At the PBEsol level, γ-SnF2 (P41212) (+4.5% uniaxial strain along [001]) shows an a-axis length of 5.000 angstrom, a c-axis length of 8.551 angstrom, a ρ_calc of 4.869 g/cc, an average nearest-neighbor distance of 2.119 angstrom, a shortest F–neighbor distance in the first coordination shell of 2.119 angstrom and a maximum distance from F to its first-shell neighbors of 2.312 angstrom. When unstrained SnF2 (C2/c) is measured, the density is 4.85 g/cm³ (293 K).